{"formula": "4H-SiC", "sg": "P63mc", "case": "O on C's site next to O on C's site, 4H polytype, charge -1, spin 1/2, on the hexagonal site of C and the hexagonal site of C, about C1 symmetry, nucleus: C with 4 Si at 1.86 to 1.94 Å, 4.68 Å from the atom with the most spin", "xc": "HSE", "smallest-magnitude principal value of the ¹³C hyperfine tensor [MHz]": 29.1, "principal ¹³C hyperfine coupling constant of intermediate magnitude [MHz]": 29.4, "principal ¹³C hyperfine coupling constant of largest magnitude [MHz]": 35.7, "core-polarization correction to the ¹³C Fermi-contact hyperfine coupling [MHz]": -1.57}
{"formula": "C", "sg": "Fd3̄m", "case": "Cu_C, charge -1, spin 1, about C2v symmetry, nucleus: C with 4 C at 1.54 to 1.56 Å, 2.86 Å from the atom with the most spin, mean of 2 alike", "xc": "HSE", "smallest-magnitude principal value of the ¹³C hyperfine tensor [MHz]": 4.44, "principal ¹³C hyperfine coupling constant of intermediate magnitude [MHz]": 4.68, "principal ¹³C hyperfine coupling constant of largest magnitude [MHz]": 6.46, "core-polarization correction to the ¹³C Fermi-contact hyperfine coupling [MHz]": -0.30}